Calculated properties

[PBEsol on HSE06 geometries] diamond cubic Si (space group Fd-3m), B on Si's site next to S on Si's site, charge 0, spin 1/2, about C3v symmetry, nucleus: Si with 1 S at 2.33 Å and 3 Si at 2.34 to 2.37 Å, 4.37 Å from the atom with the most spin, mean of 3 alike (remark: probably depends on the cell's size; the isotropic part lacks core polarization): Fermi-contact hyperfine coupling a for silicon-29 = -5.55 MHz, anisotropic HF interaction constant b for ²⁹Si (defined by A∥ = a + 2b) = -4.50 MHz